Simulation summary

crystal; symmetry; method; result
Ca2AuP; Amm2, orthorhombic; r²SCAN; density of states at the Fermi level with spin-orbit coupling 0.13 per eV per atom
NaMnPuCl6; P-31c, trigonal; r2SCAN+U+rVV10; atomic volume 26.0 Å3/atom